DFT results

PBEsol run on NbPSe (space group No. 71) finished: near-Fermi-level density of states (DOS, window half-width ≈ 0.2 eV) = 0.507 states/eV per atom
LDA run on MnRu3Ga2 (space group No. 164), keeping the MnNi3Ga2 lattice finished: near-Fermi-level density of states (DOS, window half-width ≈ 0.2 eV) = 0.506 states/eV per atom, DOS spin polarization near EF = 12.56 %, max. atomic spin moment ms = 2.194 Bohr magnetons
TPSS run on LaAl4 (space group No. 139) finished: near-Fermi-level density of states (DOS, window half-width ≈ 0.2 eV) = 0.482 states/eV per atom
LAK run on white tin (elemental tin), ε_biax = -0.8% in the (100) plane finished: near-Fermi-level density of states (DOS, window half-width ≈ 0.2 eV) = 0.470 states/eV per atom, Fermi-surface average of vF = 12.73 10⁵ m/s, strain-induced change in total energy = 0.944 meV/atom, average in-plane normal stress (+ tensile, − compressive) = -0.640 GPa
PBEsol run on RuCuAl (space group No. 63) finished: near-Fermi-level density of states (DOS, window half-width ≈ 0.2 eV) = 0.782 states/eV per atom
BEEF-vdW run on ordered In0.5Al0.5 (space group No. 11), keeping the InSn lattice finished: near-Fermi-level density of states (DOS, window half-width ≈ 0.2 eV) = 0.503 states/eV per atom, Fermi-surface average of vF = 9.324 10⁵ m/s
LDA run on YbNi4Zn (space group No. 216) (remark: doubtful) finished: near-Fermi-level density of states (DOS, window half-width ≈ 0.2 eV) = 1.091 states/eV per atom
PBEsol run on NiAgCu3 (space group Imm2), -1.5% biaxial strain in the (001) plane finished: near-Fermi-level density of states (DOS, window half-width ≈ 0.2 eV) = 0.467 states/eV per atom, strain-induced change in total energy = 3.081 meV/atom, average in-plane normal stress (+ tensile, − compressive) = -2.606 GPa
LDA run on Zr3Co (space group No. 63), under +2.25% shear between [010] and [001] finished: near-Fermi-level density of states (DOS, window half-width ≈ 0.2 eV) = 1.228 states/eV per atom
LDA run on ε-Au3In finished: near-Fermi-level density of states (DOS, window half-width ≈ 0.2 eV) = 0.314 states/eV per atom
PBEsol run on CaLuTeSe (space group R3m) finished: near-Fermi-level density of states (DOS, window half-width ≈ 0.2 eV) = 0.370 states/eV per atom, Fermi-surface average of vF = 6.045 10⁵ m/s, Voigt–Reuss–Hill shear modulus = 36.65 GPa, Young's modulus (Voigt–Reuss–Hill average) = 91.65 GPa, elastic tensor component C11 = 107.9 GPa, elastic tensor component C12 = 29.28 GPa
WC run on AuBiOTe (space group No. 67) finished: near-Fermi-level density of states (DOS, window half-width ≈ 0.2 eV) = 0.030 states/eV per atom